{"formula": "otherwise hydrogen-covered silicon (001)-(2×1) surface with SB steps in the rebonded configuration", "case": "reaction Ge2H6(g) → Ge2H5* + H* (dissociative adsorption) at two neighbouring rebonded atoms at a step's foot (bare Si and bare Si), surface supercell of 4.73 nm²", "xc": "transition-state theory on rev-vdW-DF2//r²SCAN+rVV10", "remark": "r2SCAN+rVV10 missed its lab check on barriers; the saddle may be that of another motion", "log10 of the number of barrier crossings per second per free site from the gas at 1 Torr, 800 °C": 4.1, "log10 of the number of barrier crossings per second per free site from the gas at 1 Torr, 1000 °C": 3.8}
{"formula": "hydrogen-covered (0001) face of 4H-SiC with bilayer-high surface steps", "case": "reaction NH2(g) + H* → NH3(g) (abstraction by a radical) at a surface C atom at a step's edge, surface supercell of 2.62 nm²", "xc": "transition-state theory on rev-vdW-DF2//r²SCAN+rVV10", "remark": "r2SCAN+rVV10 missed its lab check on barriers", "log10 of the number of barrier crossings per second per free site from the gas at 1 Torr, 1100 °C": 4.0, "log10 of the number of barrier crossings per second per free site from the gas at 1 Torr, 1350 °C": 4.1, "log10 of the number of barrier crossings per second per free site from the gas at 1 Torr, 1600 °C": 4.1}
{"formula": "(2×1)-reconstructed Si₀.₅Ge₀.₅(100) surface with each dimer atom terminated by one hydrogen atom", "case": "etch step (*GeH)(*Si)2SiF + HF(g) → (*GeH)(*Si)SiF2 + *SiH (HF breaking the Si-Si back bond), Si site with initial bond lengths Si–F 1.62 Å, Si–Si 2.35 and 2.36 Å, Si–Ge 2.46 Å, cleavage of the 2.36 Å bond, 1.22 nm² surface cell", "xc": "transition-state theory on HSE06-D3(BJ)//r²SCAN+rVV10", "remark": "r2SCAN+rVV10 missed its lab check on barriers; one random arrangement of the alloy", "decadic logarithm of the barrier-crossing frequency per vacant site in s⁻¹ from the gas at 1 Torr and 25 °C": -18.6, "decadic logarithm of the barrier-crossing frequency per vacant site in s⁻¹ from the gas at 1 Torr and 250 °C": -9.3, "decadic logarithm of the barrier-crossing frequency per vacant site in s⁻¹ from the gas at 1 Torr and 600 °C": -4.2, "base-10 logarithm of the first-order rate constant in s⁻¹ for reaction of the adsorbed reactant at 25 °C": -14.1, "base-10 logarithm of the first-order rate constant in s⁻¹ for reaction of the adsorbed reactant at 250 °C": -2.7, "base-10 logarithm of the first-order rate constant in s⁻¹ for reaction of the adsorbed reactant at 600 °C": 3.4}
{"formula": "non-crystalline AlF₃", "case": "ligand transfer F* + Al(CH3)3 → CH3* + AlF(CH3)2, which hands CH3 to a top Al atom (originally bonded to 5 F), cell area 1.39 nm²", "xc": "transition-state theory on ωB97M-V//r²SCAN+rVV10", "remark": "r2SCAN+rVV10 missed its lab check on barriers; a higher saddle may lie on the way; one site of one small amorphous model; the products lie above the transition state", "common logarithm of the reaction frequency per free site in s⁻¹ at 350 °C, gas supplied at 1 Torr": 4.4, "log10 of the first-order rate constant in s⁻¹ for reaction of the adsorbed reactant at 150 °C": 11.9, "log10 of the first-order rate constant in s⁻¹ for reaction of the adsorbed reactant at 250 °C": 12.0, "log10 of the first-order rate constant in s⁻¹ for reaction of the adsorbed reactant at 350 °C": 12.2}
{"formula": "m-HfO₂(001), clean surface", "case": "etch step CH3Cl(g) → CH3 (on 1 O) + Cl (on 2 Hf) (CH3Cl breaking its C-Cl bond), cell area 1.06 nm²", "xc": "transition-state theory on r²SCAN+rVV10", "remark": "not checked against measurements; the surface is metastable, as it has a lower form", "common logarithm of the reaction frequency per free site in s⁻¹ at 250 °C, gas supplied at 1 Torr": -5.9, "common logarithm of the reaction frequency per free site in s⁻¹ at 600 °C, gas supplied at 1 Torr": -2.5, "log10 of the first-order rate constant in s⁻¹ for reaction of the adsorbed reactant at 25 °C": -15.7, "log10 of the first-order rate constant in s⁻¹ for reaction of the adsorbed reactant at 250 °C": -3.5, "log10 of the first-order rate constant in s⁻¹ for reaction of the adsorbed reactant at 600 °C": 3.0}
{"formula": "clean Ru(0001)", "case": "etch step HF(g) → F (on 3 Ru) + H (on 3 Ru) (HF breaking its H-F bond), cell area 1.01 nm²", "xc": "transition-state theory on r²SCAN+rVV10", "remark": "not checked against measurements", "common logarithm of the reaction frequency per free site in s⁻¹ at 25 °C, gas supplied at 1 Torr": 4.5, "common logarithm of the reaction frequency per free site in s⁻¹ at 250 °C, gas supplied at 1 Torr": 4.0, "common logarithm of the reaction frequency per free site in s⁻¹ at 600 °C, gas supplied at 1 Torr": 3.9, "log10 of the first-order rate constant in s⁻¹ for reaction of the adsorbed reactant at 25 °C": 8.4, "log10 of the first-order rate constant in s⁻¹ for reaction of the adsorbed reactant at 250 °C": 9.9, "log10 of the first-order rate constant in s⁻¹ for reaction of the adsorbed reactant at 600 °C": 10.8}
{"formula": "otherwise H-covered Si(001)-2×1", "case": "reaction SiH2Cl2(g) → SiH2Cl* + Cl* (dissociative adsorption; SiH2Cl goes to the Si atom and Cl to the Ga atom) at the two atoms of one dimer (bare Si and bare Ga), 2.36 nm² cell", "xc": "transition-state theory on HSE06-D3(BJ)//r²SCAN+rVV10 with a ωB97M-V cluster correction", "remark": "r2SCAN+rVV10 missed its lab check on barriers", "log10 of the number of barrier crossings per second per free site from the gas at 1 Torr, 400 °C": 0.5, "log10 of the number of barrier crossings per second per free site from the gas at 1 Torr, 600 °C": 0.8, "log10 of the number of barrier crossings per second per free site from the gas at 1 Torr, 800 °C": 1.1, "log10 of the number of barrier crossings per second per free site from the gas at 1 Torr, 1000 °C": 1.3, "log₁₀ of the first-order rate constant for reaction from the adsorbed state, in s⁻¹, at 400 °C": 7.9, "log₁₀ of the first-order rate constant for reaction from the adsorbed state, in s⁻¹, at 600 °C": 8.9}
{"formula": "fluorinated beta-Ga₂O₃(010), 11.6 F/nm²", "case": "ligand transfer F* + CCl4 → Cl* + CFCl3, which hands Cl to a top Ga atom (originally bonded to 3 F and 2 O), cell area 1.37 nm²", "xc": "transition-state theory on r²SCAN+rVV10", "remark": "this method missed its lab check on barriers; the saddle may be that of another motion; the surface is metastable, as it has a lower form", "common logarithm of the reaction frequency per free site in s⁻¹ at 150 °C, gas supplied at 1 Torr": 3.6, "common logarithm of the reaction frequency per free site in s⁻¹ at 250 °C, gas supplied at 1 Torr": 3.3, "common logarithm of the reaction frequency per free site in s⁻¹ at 350 °C, gas supplied at 1 Torr": 3.1, "log10 of the first-order rate constant in s⁻¹ for reaction of the adsorbed reactant at 150 °C": 7.7, "log10 of the first-order rate constant in s⁻¹ for reaction of the adsorbed reactant at 250 °C": 8.7, "log10 of the first-order rate constant in s⁻¹ for reaction of the adsorbed reactant at 350 °C": 9.4}
{"formula": "(111) face of germanium capped with hydrogen atoms", "case": "reaction SnH4(g) + H* → SnH3* + H2(g) (exchange with a surface group; the two bonds swap partners) at a surface Ge atom, surface supercell of 1.25 nm²", "xc": "transition-state theory on HSE06-D3(BJ)//r²SCAN+rVV10", "remark": "not checked against measurements", "log10 of the number of barrier crossings per second per free site from the gas at 1 Torr, 300 °C": -9.4, "log10 of the number of barrier crossings per second per free site from the gas at 1 Torr, 400 °C": -7.5, "log10 of the number of barrier crossings per second per free site from the gas at 1 Torr, 500 °C": -6.0, "log₁₀ of the first-order rate constant for reaction from the adsorbed state, in s⁻¹, at 300 °C": -2.1, "log₁₀ of the first-order rate constant for reaction from the adsorbed state, in s⁻¹, at 400 °C": 0.0, "log₁₀ of the first-order rate constant for reaction from the adsorbed state, in s⁻¹, at 500 °C": 1.6}
{"formula": "(101) surface of α-cristobalite SiO₂ with 4.9 fluorine atoms per square nanometer", "case": "etch step (*O)2SiF2 + FNO(g) → (*O)SiF3 + *ONO (FNO breaking the Si-O back bond; once the site has reacted with 1 HF), in-plane cell area of 1.63 nm²", "xc": "transition-state theory on HSE06-D3(BJ)//r²SCAN+rVV10 with a CCSD(T) cluster correction", "remark": "r2SCAN+rVV10 missed its lab check on barriers; a lower path may exist", "decadic logarithm of the barrier-crossing frequency per vacant site in s⁻¹ from the gas at 1 Torr and 25 °C": -9.8, "decadic logarithm of the barrier-crossing frequency per vacant site in s⁻¹ from the gas at 1 Torr and 250 °C": -5.3, "decadic logarithm of the barrier-crossing frequency per vacant site in s⁻¹ from the gas at 1 Torr and 600 °C": -2.8, "base-10 logarithm of the first-order rate constant in s⁻¹ for reaction of the adsorbed reactant at 25 °C": -1.4}
{"formula": "β-Si₃N₄(0001) surface with 6.0 NH₂/nm² and 6.0 NH/nm²", "case": "reaction N-SiH2I* + N → N-SiHI* + NH (hydrogen abstraction by a radical; following N-H* + SiH2I2 → N-SiH2I* + HI; the grafted Si is bonded to one NH of the surface), simulation cell of area 1.50 nm²", "xc": "transition-state theory on RPBE//r²SCAN+rVV10", "remark": "not checked against measurements", "log10 of the number of barrier crossings per second per free site from the gas at 1 Torr and 100 °C": 2.4, "log10 of the number of barrier crossings per second per free site from the gas at 1 Torr and 200 °C": 2.8, "log10 of the number of barrier crossings per second per free site from the gas at 1 Torr and 300 °C": 3.2, "log10 of the number of barrier crossings per second per free site from the gas at 1 Torr and 400 °C": 3.4}
{"formula": "InGaZnO₄ (amorphous, clean surface)", "case": "etch step CH2F2(g) → CH2F (on 1 O) + F (on 2 Zn) (CH2F2 breaking its C-F bond), in-plane cell area of 1.16 nm²", "xc": "transition-state theory on r²SCAN+rVV10", "remark": "not checked against measurements; one patch of a glass that a learned potential made", "decadic logarithm of the barrier-crossing frequency per vacant site in s⁻¹ from the gas at 1 Torr and 250 °C": -4.2, "decadic logarithm of the barrier-crossing frequency per vacant site in s⁻¹ from the gas at 1 Torr and 600 °C": -1.6, "base-10 logarithm of the first-order rate constant in s⁻¹ for reaction of the adsorbed reactant at 25 °C": -11.5, "base-10 logarithm of the first-order rate constant in s⁻¹ for reaction of the adsorbed reactant at 250 °C": -1.1, "base-10 logarithm of the first-order rate constant in s⁻¹ for reaction of the adsorbed reactant at 600 °C": 4.4}
{"formula": "free sheet of graphene", "case": "etch step O3(g) → O (on 2 C) + O2 (near the surface, with no covalent bond to it) (O3 breaking its O-O bond), cell area 1.30 nm²", "xc": "transition-state theory on r²SCAN+rVV10", "remark": "not checked against measurements; its electronic state is in doubt", "common logarithm of the reaction frequency per free site in s⁻¹ at 25 °C, gas supplied at 1 Torr": -4.6, "common logarithm of the reaction frequency per free site in s⁻¹ at 250 °C, gas supplied at 1 Torr": -1.8, "common logarithm of the reaction frequency per free site in s⁻¹ at 600 °C, gas supplied at 1 Torr": -0.1, "log10 of the first-order rate constant in s⁻¹ for reaction of the adsorbed reactant at 25 °C": -0.7, "log10 of the first-order rate constant in s⁻¹ for reaction of the adsorbed reactant at 250 °C": 4.5, "log10 of the first-order rate constant in s⁻¹ for reaction of the adsorbed reactant at 600 °C": 7.3}
{"formula": "clean GaN(000-1)-2×2 with Ga adatoms", "case": "reaction N2H4(g) → NH2* + NH2* (dissociative adsorption; NH2 goes to the N rest atom and NH2 to the Ga adatom) at an adatom and the nearest rest atom (bare Ga and bare N), 1.05 nm² cell", "xc": "transition-state theory on rev-vdW-DF2//r²SCAN+rVV10", "remark": "r2SCAN+rVV10 missed its lab check on barriers", "log10 of the number of barrier crossings per second per free site from the gas at 1 Torr, 700 °C": 3.6, "log10 of the number of barrier crossings per second per free site from the gas at 1 Torr, 900 °C": 3.4, "log10 of the number of barrier crossings per second per free site from the gas at 1 Torr, 1100 °C": 3.2, "log₁₀ of the first-order rate constant for reaction from the adsorbed state, in s⁻¹, at 700 °C": 7.0, "log₁₀ of the first-order rate constant for reaction from the adsorbed state, in s⁻¹, at 900 °C": 8.0, "log₁₀ of the first-order rate constant for reaction from the adsorbed state, in s⁻¹, at 1100 °C": 8.7}
{"formula": "clean Pt(111)", "case": "reaction MoO2Cl2 → MoOCl2* + O* (dissociative adsorption), surface supercell of 1.07 nm²", "xc": "transition-state theory on rev-vdW-DF2//r²SCAN+rVV10", "remark": "r2SCAN+rVV10 missed its lab check on barriers; its electronic state is in doubt; other bonds change too", "log10 of the number of barrier crossings per second per free site from the gas at 1 Torr, 100 °C": -0.3, "log10 of the number of barrier crossings per second per free site from the gas at 1 Torr, 200 °C": -0.2, "log10 of the number of barrier crossings per second per free site from the gas at 1 Torr, 300 °C": -0.1, "log10 of the number of barrier crossings per second per free site from the gas at 1 Torr, 400 °C": -0.1}
{"formula": "hydrogen-covered InP(001)-(2×2) surface", "case": "reaction Si2H6(g) + H* → SiH3* + SiH4(g) (exchange with a surface group; the molecule's Si atom bonds to the surface group's H atom, and the rest of the molecule stays on the surface) at a surface P atom, one H on each dimer, 1.39 nm² cell", "xc": "transition-state theory on HSE06-D3(BJ)//r²SCAN+rVV10", "remark": "not checked against measurements", "log10 of the number of barrier crossings per second per free site from the gas at 1 Torr and 400 °C": -6.9, "log10 of the number of barrier crossings per second per free site from the gas at 1 Torr and 550 °C": -5.2, "log10 of the number of barrier crossings per second per free site from the gas at 1 Torr and 700 °C": -3.9, "log10 of the first-order rate constant in s⁻¹ for barrier crossing from the adsorbed state at 400 °C": -1.4, "log10 of the first-order rate constant in s⁻¹ for barrier crossing from the adsorbed state at 550 °C": 1.1, "log10 of the first-order rate constant in s⁻¹ for barrier crossing from the adsorbed state at 700 °C": 2.8}
{"formula": "TiO₂ (rutile, P4₂/mnm, clean (110) surface)", "case": "etch step Cl2(g) → Cl (on 1 O) + Cl (on 1 Ti) (Cl2 breaking its Cl-Cl bond), cell area 1.15 nm²", "xc": "transition-state theory on RPBE//r²SCAN+rVV10", "remark": "not checked against measurements; sensitive to the slab's thickness", "common logarithm of the reaction frequency per free site in s⁻¹ at 25 °C, gas supplied at 1 Torr": -17.4, "common logarithm of the reaction frequency per free site in s⁻¹ at 250 °C, gas supplied at 1 Torr": -9.1, "common logarithm of the reaction frequency per free site in s⁻¹ at 600 °C, gas supplied at 1 Torr": -4.6}
{"formula": "H-terminated InN(0001) apart from the reaction site", "case": "reaction Al(CH3)3(g) + NH2* → NH(Al(CH3)2)* + CH4(g) (exchange with a surface group; the two bonds swap partners) at a surface In atom, θ_H = 0.75 ML, neighbouring In site occupied by H, cell area 1.30 nm²", "xc": "transition-state theory on r²SCAN+rVV10", "remark": "not checked against measurements; other bonds change too; the surface rearranged as it relaxed", "log10 of the number of barrier crossings per second per free site from the gas at 1 Torr, 400 °C": 2.2, "log10 of the number of barrier crossings per second per free site from the gas at 1 Torr, 550 °C": 1.9, "log10 of the number of barrier crossings per second per free site from the gas at 1 Torr, 700 °C": 1.7}